Simulation summary

C_i in L12 Pd3Au was studied in DFT-r2SCAN, where its interstitial carbon binding energy equals -0.36 eV, its effective volume of one added carbon atom equals 6.8 Å³ and its total magnetic moment of the cell with one extra C atom relative to the pristine cell equals -3.68 Bohr magnetons.

Interstitial C in Ta3Nb7Pd16 [Pmmm] was studied in DFT-r2SCAN, where its interstitial carbon binding energy equals 1.04 eV, its effective volume of one added carbon atom equals 4.1 Å³ and its total magnetic moment of the cell with one extra C atom relative to the pristine cell equals 0.00 Bohr magnetons.

Interstitial C in Ni3Ga2Ge [P-6m2] was studied in DFT-r2SCAN, where its interstitial carbon binding energy equals -3.24 eV, its effective volume of one added carbon atom equals 4.3 Å³ and its total magnetic moment of the cell with one extra C atom relative to the pristine cell equals 0.00 Bohr magnetons.

Within DFT-r2SCAN, C_i in ordered Hf0.2Ti0.8Ni3 [No. 83] is found to have an interstitial carbon binding energy of -1.93 eV, an effective volume of one added carbon atom of 9.7 Å³ and a total magnetic moment of the cell with one extra C atom relative to the pristine cell of 0.00 Bohr magnetons.

C_i in YCo3Ga2 [No. 65] was studied in DFT-r2SCAN, where its interstitial carbon binding energy equals -0.68 eV, its effective volume of one added carbon atom equals 1.7 Å³ and its total magnetic moment of the cell with one extra C atom relative to the pristine cell equals 0.95 Bohr magnetons.

Within DFT-r2SCAN, C_i in NbNi4As2 [No. 136] is found to have an interstitial carbon binding energy of -2.04 eV, an effective volume of one added carbon atom of 8.6 Å³ and a total magnetic moment of the cell with one extra C atom relative to the pristine cell of 0.00 Bohr magnetons.

C_i in Ti6TaPd9 [No. 99] was studied in DFT-r2SCAN, where its interstitial carbon binding energy equals 0.44 eV, its effective volume of one added carbon atom equals 4.4 Å³ and its total magnetic moment of the cell with one extra C atom relative to the pristine cell equals 0.72 Bohr magnetons.

C_i in Hf3Pd5In [No. 129] was studied in DFT-r2SCAN, where its interstitial carbon binding energy equals 0.88 eV, its effective volume of one added carbon atom equals 9.2 Å³ and its total magnetic moment of the cell with one extra C atom relative to the pristine cell equals 0.00 Bohr magnetons.

C_i in Ni3Ge2 [No. 62] was studied in DFT-r2SCAN, where its interstitial carbon binding energy equals -2.66 eV, its effective volume of one added carbon atom equals 9.5 Å³ and its total magnetic moment of the cell with one extra C atom relative to the pristine cell equals 0.00 Bohr magnetons.

Interstitial C in CaPd6Ag [P63/mmc] was studied in DFT-r2SCAN, where its interstitial carbon binding energy equals -0.12 eV, its effective volume of one added carbon atom equals 8.1 Å³ and its total magnetic moment of the cell with one extra C atom relative to the pristine cell equals 0.00 Bohr magnetons.

Within DFT-r2SCAN, C_i in TiNi4Cd [No. 216] is found to have an interstitial carbon binding energy of -1.76 eV, an effective volume of one added carbon atom of 9.2 Å³ and a total magnetic moment of the cell with one extra C atom relative to the pristine cell of 0.00 Bohr magnetons.

C_i in ScCo3B2 [No. 191] was studied in DFT-r2SCAN, where its interstitial carbon binding energy equals -1.08 eV, its effective volume of one added carbon atom equals 3.9 Å³ and its total magnetic moment of the cell with one extra C atom relative to the pristine cell equals 0.70 Bohr magnetons.

Within DFT-r2SCAN, C_i in ScNi4As2 [No. 136] is found to have an interstitial carbon binding energy of -2.34 eV, an effective volume of one added carbon atom of 12.6 Å³ and a total magnetic moment of the cell with one extra C atom relative to the pristine cell of 0.00 Bohr magnetons.

Within DFT-r2SCAN, interstitial C in Zr6Pd16Si7 [R3m] is found to have an interstitial carbon binding energy of 1.72 eV, an effective volume of one added carbon atom of -2.4 Å³ and a total magnetic moment of the cell with one extra C atom relative to the pristine cell of 0.00 Bohr magnetons.

C_i in Ti7Pd11In2 [No. 123] was studied in DFT-r2SCAN, where its interstitial carbon binding energy equals 2.15 eV, its effective volume of one added carbon atom equals 5.1 Å³ and its total magnetic moment of the cell with one extra C atom relative to the pristine cell equals 0.00 Bohr magnetons.

C_i in Zr6Pd16Al7 [No. 225] was studied in DFT-r2SCAN, where its interstitial carbon binding energy equals 1.56 eV, its effective volume of one added carbon atom equals -0.9 Å³ and its total magnetic moment of the cell with one extra C atom relative to the pristine cell equals 0.00 Bohr magnetons.